unsupported (010) nanosheet comprising 6 cationic layers of orthorhombic Pca21-ZrO2, c-axis polarization, (2×1) surface cell, unpassivated, 1 Ge on Zr sites in a 54 Å² cell, dopants in the second cation layer | one-shot HSE06 on r2SCAN+rVV10 orbitals and geometries (remark: not checked against measurements) | solution energy (taking up rutile GeO2 and giving off monoclinic ZrO2): -0.042 eV per Ge